DFT results

Within TASK, V_Si near the SiO2/4H-SiC(1-100) interface (4-fold C-coordinated site in 4H-SiC, 3.8 Å away from interface 2) (remark: one site in one model; the defect moves or rebonds away from this site; the same calculation in HSE06 missed its lab check) is found to have an effective correlation energy U (charge +1) of 0.76 eV, an effective correlation energy U (charge 0) of -0.53 eV and an effective correlation energy U (charge -1) of 0.79 eV.
a near-interface Si vacancy in SiO2/Si(111) (depth 4.9 Å in Si (interface 1), site coordinated by 4 Si) was studied in TASK (remark: one site in one model; a nearby site is lower; a lower state of another sort isn't counted; the defect moves or rebonds away from this site; the same calculation in HSE06 missed its lab check), where its effective correlation energy U (charge -1) equals 0.30 eV.